Computed values

The band of the symmetric C-H stretch of CH3 bonded to N (the lower in wavenumber of 2 such; 2 modes per cell) at the reacting site after the step SiMe2(NMe2)2 → SiMe2(NMe2)* + NMe2* on bare monoclinic HfO2(-111) (1.3 nm² cell) was studied in r2SCAN+rVV10 (remark: such values missed their lab check in r2SCAN+rVV10; the product may have lower forms), where its harmonic freq. (intensity-weighted avg.) equals 2903 cm^-1, its ν_anh (Morse estimate) equals 2767 cm^-1 and its harmonic frequency with H replaced by D equals 2088 cm^-1.